DFT results

Crystal	Symmetry	Method	Result
P1 Sn1 Sr4	P4/mmm, #123	r²SCAN	N(EF) including spin-orbit coupling 0.19 per eV per atom
Bi1 Br1 Sb1 Se1	R-3m, #166	r2SCAN+rVV10	N(EF) including spin-orbit coupling 0.10 per eV per atom
Ca4 Ir6 O19	I23, #197	r²SCAN	N(EF) including spin-orbit coupling 0.29 per eV per atom
C7 Ta2 Y5	Cmmm, #65	r²SCAN	N(EF) including spin-orbit coupling 0.26 per eV per atom; cohesion energy calculated with SO coupling 6.87 eV/atom
Ba3 I2 Pb1	C2/c, #15	r2SCAN+rVV10	N(EF) including spin-orbit coupling 0.13 per eV per atom
Al1 La2 Te1	Cmcm, #63	r2SCAN+rVV10	N(EF) including spin-orbit coupling 0.39 per eV per atom
Ir1 O6 Pd1 Te1	P-31c, #163	r²SCAN	N(EF) including spin-orbit coupling 0.10 per eV per atom
Bi1 Cs1 Ga1 H1	P3m1, #156	r2SCAN+rVV10	N(EF) including spin-orbit coupling 0.006 per eV per atom
IrOF2	Pca21	r2SCAN+rVV10	N(EF) including spin-orbit coupling 0.21 per eV per atom
Pb1 Sn1 Te2	P4/mmm, #123	r2SCAN+rVV10	N(EF) including spin-orbit coupling 0.013 per eV per atom
CsKBaCdBi2	Pmc21	r2SCAN+rVV10	N(EF) including spin-orbit coupling 0.012 per eV per atom
AgBiGeTe3	P21/m	r2SCAN+rVV10	N(EF) including spin-orbit coupling 0.21 per eV per atom
cubic potassium hexabromoiridate(IV)	-	r2SCAN+rVV10	N(EF) including spin-orbit coupling 0.13 per eV per atom
Ba6Au2Ga	Fmmm	r2SCAN+rVV10	N(EF) including spin-orbit coupling 0.76 per eV per atom